Computed values

## BaHfSn$_{2}$O$_{6}$ (P4mm, tetragonal)
DFT (PBEsol) results
remark: doubtful
reciprocal of the direction-averaged inverse hole effective mass: 1.779 m₀

## BaZn$_{2}$Si$_{2}$O$_{7}$ (Cmcm, orthorhombic), +4.5% [100]/[001] shear strain
mTASK results
reciprocal of the direction-averaged inverse hole effective mass: 2.473 m₀

## Hf2TiSiO8 (P2/m), at 3 GPa
rev-vdW-DF2 results
reciprocal of the direction-averaged inverse hole effective mass: 1.865 m₀

## Ca3ZrTi2O9 (P-3m1)
TASK results
reciprocal of the direction-averaged inverse hole effective mass: 1.634 m₀

## Y$_{3}$GaO$_{6}$ (Cmc2$_{1}$, orthorhombic), biaxially strained by +2% in the (001) plane
r2SCAN meta-GGA results
remark: doubtful
reciprocal of the direction-averaged inverse hole effective mass: 1.743 m₀

## C$_{8}$H$_{6}$I$_{4}$ (P$\bar{1}$, triclinic), under an applied pressure of 3 GPa
r²SCAN+D3(BJ) results
reciprocal of the direction-averaged inverse hole effective mass: 0.852 m₀

## K$_{2}$PdF$_{3}$I (Amm2, orthorhombic)
DFT (PBEsol) results
remark: doubtful
reciprocal of the direction-averaged inverse hole effective mass: 0.825 m₀

## InGaAl₂BAs₅ (Cm, no. 8)
vdW-DF2 results
reciprocal of the direction-averaged inverse hole effective mass: 0.346 m₀